Computed values

* monoclinic La2Sc4As2S (space group Cm, no. 8), (001) biaxial strain, ε = -0.8%: r2SCAN strain energy 1.081 meV/atom, mean in-plane stress σ∥ (positive = tensile) -0.879 GPa
* rhombohedral Pt4AsN7 (space group R3, no. 146): PBEsol calculated min. direct gap 0.441 eV
* cubic CoIr3 (space group Pm-3m, no. 221), (001) biaxial strain, ε = +2.4%: PET-OMAD-S (machine-learned potential) strain energy 27.46 meV/atom, mean in-plane stress σ∥ (positive = tensile) 13.34 GPa
* tetragonal VMn2Si (space group P4/mmm, no. 123): LDA DOS near EF (about ±0.2 eV) 0.939 states/eV per atom, average Fermi velocity 2.376 10⁵ m/s, degree of spin polarisation around EF -20.30 %, largest local spin magnetic moment μ_spin 0.280 μB
* Hf3TiSe7Te (space group P3m1): r2SCAN DOS near EF (about ±0.4 eV) 0.200 states/eV per atom
* CsTlCu2F4 (space group I222): HSE06 cell volume per atom 21.6 Å3/atom
* GeInGaTe4, free-standing 2D crystal: LDA calculated bandgap 0.00 eV
* trigonal CsCaSbCl6 (space group P312, no. 149), (0001) biaxial strain, ε = +1%: r2SCAN onset energy of strong light absorption (abs. coeff. 10/μm) 3.913 eV, R(589 nm) 9.163 %, index of refraction at 589 nm 1.868, extinction coefficient κ (λ = 589 nm) 0.000, index of refraction at 193 nm 1.644, extinction coefficient κ (λ = 193 nm) 1.997